Computed values

Formula  Symmetry  Case  Method  Remark  Result
Ca3Ga3Ni  P-1, triclinic  -  DFT-PBEsol  -  density of states within about 0.4 eV of the Fermi level 0.655 states/eV per atom
CuNb8Rh7  Fmmm, orthorhombic  small pair separation  DFT-PBEsol  -  density of states within about 0.4 eV of the Fermi level 0.841 states/eV per atom; interaction energy of the pair (negative for attraction) 0.043 eV
PtSe8Sn2Ti  P1, triclinic  neutral vacant selenium site (VSe) (site 3 of 8), 24-atom host supercell  vdW-DF2  -  density of states within about 0.4 eV of the Fermi level 0.319 states/eV per atom
Al2CaPt  R3m, rhombohedral  sodium-on-calcium substitution (NaCa), site fraction 1/8  vdW-DF-cx  doubtful  density of states within about 0.4 eV of the Fermi level 0.395 states/eV per atom
TiAg2Cu3Al4  Cm  -  DFT-PBEsol  -  density of states within about 0.4 eV of the Fermi level 0.515 states/eV per atom
AlMoN2Ta2  P4/nmm, tetragonal  neutral vacant tantalum site (VTa) (site 1 of 2), 48-atom host supercell  r²SCAN+D3(BJ)-ATM+SOC  -  density of states within about 0.4 eV of the Fermi level 0.303 states/eV per atom
InN2SbTi4  P-6m2, hexagonal  neutral nitrogen interstitial (N_i), 32-atom host supercell  EV93  -  density of states within about 0.4 eV of the Fermi level 0.557 states/eV per atom
Cu8HfIn3  P1, triclinic  neutral indium-on-copper antisite defect (InCu) (site 2 of 4), 36-atom host supercell  r²SCAN+SOC  -  density of states within about 0.4 eV of the Fermi level 0.313 states/eV per atom
Au3Ag3Al2  P-62m  Cu substituting for Au, 1 in 9  DFT-PBEsol  -  density of states within about 0.4 eV of the Fermi level 0.212 states/eV per atom
MoVSe4  Pmma  Cl substituting for Se (next to 1 Mo and 2 V), 12.5% Cl  GAM  -  density of states within about 0.4 eV of the Fermi level 0.359 states/eV per atom; spin polarisation near the Fermi level -13.67 %; net spin moment of the cell 0.685 μB; largest spin moment on one atom 0.736 μB
Mo6W  I4/mmm, tetragonal  niobium-on-molybdenum substitution (NbMo) (site 3 of 3), doped with 8.33% niobium  DFT-PBEsol  -  density of states within about 0.4 eV of the Fermi level 0.594 states/eV per atom
CN4Nb8  P4/mmm, tetragonal  -  DFT-PBEsol  -  density of states within about 0.4 eV of the Fermi level 0.580 states/eV per atom; shear modulus (Hill average) 131.6 GPa; Young's modulus (Hill average) 340.9 GPa; elastic constant C11 576.0 GPa; elastic constant C12 140.3 GPa; elastic constant C13 137.4 GPa